Simulation summary

ordered Mo0.5W2.5Si [P-4m2, tetragonal] was studied in MS2, where its heat of formation equals -0.1 eV per atom.

In3AsSb2(010) surface [C2/m, monoclinic] (t_film = 8.9 Å) was studied in HSE06 hybrid DFT, where its work function equals 4.3 eV.

Cu4Ge2SeS5 [P1, triclinic] was studied in r²SCAN+D3(BJ)-ATM, where its heat of formation equals -0.4 eV per atom.

CeCoC2(010) surface [Cc, monoclinic] (t_film = 10.4 Å) was studied in r2SCAN meta-GGA, where its work function equals 3.0 eV.

TlPtAsO6 [P312] was studied in SevenNet-l3i5 (machine-learned potential), where its Hill-averaged shear modulus GH equals 48.52 GPa, its E_Hill equals 128.3 GPa, its C11 equals 236.9 GPa, its C12 equals 117.7 GPa, its C13 equals 74.13 GPa and its C33 equals 137.4 GPa.

Within HSE06 hybrid DFT, aluminum replacing arsenic in a sheet of SnAs (1/18 substitution) is found to have a substitutional energy of 1.5 eV.

Within rVV10, the neutral tin vacancy in ZrSnPtS6 [Cm, monoclinic] (36 atoms per supercell) is found to have a computed largest eigenvalue gap in the neighborhood of the Fermi level of 0.432 eV and a computed occupied-unoccupied gap of 0.432 eV.

ZrMoN(100) surface [P4/nmm, tetragonal] (t_film = 11.2 Å) was studied in DFT (PBEsol), where its computed Eg equals 0.0 eV.

Pb2Sn2S3Se(10-10) surface [R-3m, rhombohedral] (t_film = 6.0 Å) was studied in LAK, where its work function equals 4.3 eV.

Within r²SCAN+D3(BJ), tungsten replacing zinc in β-ZnMoO4 (1/4 substitution) is found to have a substitutional energy of 0.5 eV.

Within r2SCAN meta-GGA, the (0001) surface of WPt3 [P63/mmc] (9.2 Å film) is found to have a specific surface energy of 1.9 J/m².

Within r²SCAN0, BaLaNO [Pca2_1, orthorhombic] is found to have a computed largest eigenvalue gap in the neighborhood of the Fermi level of 2.879 eV and a computed occupied-unoccupied gap of 2.879 eV.

Co2Pd2Ni [I4mm, tetragonal] was studied in r2SCAN meta-GGA, where its unit-cell parameter a equals 2.638 Å, its c equals 17.93 Å, its mass density equals 10.36 g/cc, its average distance from each atom to its closest neighbor equals 2.514 Å and its shortest interatomic contact equals 2.436 Å.

Within r2SCAN meta-GGA, the neutral rhodium vacancy (next to 4 Ni and 8 Rh) in Rh3Ni2 [I4/mmm, tetragonal] (25 atoms per supercell) is found to have a mean outward NN displacement Δr around the defect of -0.030 Å and a maximum host-atom displacement Δr_max of 0.042 Å.

Within N12, nickel replacing scandium in thortveitite (Sc2Si2O7) (1/6 substitution) is found to have a total spin magnetic moment of the cell of 1 μ_B and a maximum site-projected spin moment of 0.740 μ_B.

Within r2SCAN meta-GGA, a neutral Ta vacancy (11-fold site) in Ta5Al3 [Fmmm] (32-atom cell, Al-rich) is found to have a formation enthalpy of 2.8 eV.